## rubidium ruthenium fluoride RbRuF6 (space group R-3m), (11-20) surface plane, thickness t = 3.9 Å
r²SCAN results
ionization potential (IP): 8.31 eV

## Ga8N3P3Sb2 (space group Pm), neutral V_Ga (site 2 of 8), 32-atom host supercell, chemical potentials taken from the elemental phases
PET-MAD-S 1.6 (machine-learned potential) results
E_form: 2.29 eV

## BaMgS2O8 (space group R-3)
DSH results
theoretical widest band gap in the vicinity of the Fermi level: 10.71 eV
theoretical highest occupied to lowest unoccupied eigenvalue gap: 10.71 eV

## Np4SO3 (space group Pm-3m)
HSE06 results
maximum local spin moment: 3.371 μ_B

## Sr3MgIn (space group Cmcm)
PBEsol results
volume: 36.8 Å³/atom

## La-Rh-Pd compound La2Rh2Pd (space group P4/mbm), (100) surface plane, thickness t = 11.0 Å
HISS results
remark: doubtful: it includes the strain energy of another functional's geometry
surface energy per unit area: 1.01 J/m2

## calcium nickel nitride Ca2NiN2 (space group I4/mmm), In_Ni, 1 of 6 replaced
PBEsol results
remark: doubtful: it relaxed to a cell whose proportions differ from the given one's by over 8%
total magnetization of the cell: 1.091 μ_B
maximum local spin moment: 0.934 μ_B

## Fe-Co-Pt compound Fe2CoPt (space group I-4m2)
HSE06 results
magnetic moment per atom: 2.17 μ_B/atom

## Mg-Ag-In compound Mg2Ag2In (space group P4/mbm), Sn_In, 1 of 6 replaced
r²SCAN results
remark: doubtful
DOS within ~0.4 eV of EF: 0.259 states/eV per atom

## Pb7SSe2Te4 (space group P1), neutral Pb_i, 28-atom supercell
SCAN+rVV10 results
theoretical highest occupied to lowest unoccupied eigenvalue gap: 0.028 eV

## indium telluride InTe (space group C2/m)
rev-vdW-DF2 results
arithmetic mean of the Voigt and Reuss shear moduli: 11.85 GPa
Young's modulus (Voigt–Reuss–Hill average): 30.01 GPa
polycrystalline Poisson's ratio ν (Hill average): 0.267

## La-Ir-Cu-Ga compound La2Ir4CuGa3 (space group P-4m2), neutral La_Ga (4-fold site), 30-atom supercell
PBEsol results
DOS within ~0.4 eV of EF: 0.451 states/eV per atom

## Cd3SnS2TeSe (space group Pmm2)
HSE06 results
theoretical energy gap: 0.00 eV

## Ag-Cu-In compound Ag2Cu3In (space group Cm)
HSE06 results
DOS within ~0.2 eV of EF: 0.229 states/eV per atom

## Mg3Nb6O11 (space group P-3m1), Se substituting for Mg (6-fold site), 1 in 6
r²SCAN results
total magnetization of the cell: 2 μ_B
maximum local spin moment: 0.122 μ_B

## Pd-Ni-Sn compound PdNi2Sn4 (space group R-3m)
r²SCAN results
ΔHf: -0.26 eV per atom

## Hf-Mo-Pd compound Hf2MoPd (space group P4/mmm)
PET-OMat-S (machine-learned potential) results
volume: 18.2 Å³/atom

## WMo3Se6Te2 (space group P-6m2), neutral V_Se (site 3 of 3), 36-atom host supercell, chemical potentials taken from the elemental phases
HSE06 results
remark: doubtful: it includes the strain energy of another functional's geometry
E_form: 3.32 eV

## RbH4VO2F4 (space group C2/c), neutral H_i, 24-atom supercell
r²SCAN results
total magnetization of the cell: 5 μ_B
maximum local spin moment: 2.158 μ_B

## Ba2BiSb3O8 (space group Cm)
HSE06+D3(BJ) results
remark: doubtful: it includes the strain energy of another functional's geometry
BaBi2O4–BaSb2O4 mixing energy (C2/m endmembers as reference): -1.050 meV atom⁻¹

## palladium zinc phosphide Pd5ZnP (space group P4/mmm), As_P, 1 of 4 replaced
PBEsol results
DOS within ~0.4 eV of EF: 0.486 states/eV per atom

## tungsten chloride WCl4 (space group C2/m), Br_Cl (site 1 of 3), 1 of 24 replaced
MACE-MPA-0 (machine-learned potential) results
remark: doubtful: it includes the strain energy of another functional's geometry
substitutional energy: 0.46 eV

## Mg2Pb2Se3Te (space group P1), (010) surface plane, thickness t = 10.4 Å
MS1 results
remark: doubtful: the cell's symmetry or starting geometry may have kept it from a lower structure
ionization potential (IP): 4.84 eV

## sodium barium niobium oxide NaBaNb2O6 (space group Cmmm), neutral Nb_i, 30-atom host supercell, chemical potentials taken from the elemental phases
MS-PBEl results
remark: doubtful: it includes the strain energy of another functional's geometry
E_form: 3.99 eV